Computed values

compound & space group & system & theory & result \\
\hline
V5Si & Cmmm & (100) surface, 4.1 Å film & HSE06 hybrid DFT & D(E) averaged from about 0.2 eV below to about 0.2 eV above EF 0.794 states/eV per atom \\
ScZr3Cu4 & P4/mmm & (110) surface, 11.3 Å film & DFT (PBEsol) & D(E) averaged from about 0.2 eV below to about 0.2 eV above EF 1.193 states/eV per atom \\
AlCuIrTi(110) & F-43m & 6.4 Å thick film & r2SCAN meta-GGA & D(E) averaged from about 0.2 eV below to about 0.2 eV above EF 0.711 states/eV per atom \\
Ti4In & - & (010) film, about 8 Å thick ({001} on the underlying tetragonal axes), with Sn for the outermost In & r2SCAN meta-GGA & D(E) averaged from about 0.2 eV below to about 0.2 eV above EF 0.858 states/eV per atom; spin polarization near the Fermi level 31.41 %; maximum local spin moment 1.312 μB \\
Ni4Ti(110) & I4/m & 11.9 Å thick film & HSE12s & D(E) averaged from about 0.2 eV below to about 0.2 eV above EF 0.630 states/eV per atom \\
GaNiFeNb(100) & I-4m2 & 7.7 Å thick film & HSE06 hybrid DFT & D(E) averaged from about 0.2 eV below to about 0.2 eV above EF 0.613 states/eV per atom \\
Al2Ba3GeSi & - & slab cut parallel to the (100) plane, thickness ≈ 11 Å, indices referred to the ordered cell, Mg substituted for the outermost Al & r2SCAN meta-GGA & D(E) averaged from about 0.2 eV below to about 0.2 eV above EF 0.673 states/eV per atom \\
GaZr4Si & - & slab cut parallel to the (101) plane, thickness ≈ 8 Å, indices referred to the ordered cell, Sn substituted for the outermost Ga & HSE06 hybrid DFT & D(E) averaged from about 0.2 eV below to about 0.2 eV above EF 0.590 states/eV per atom \\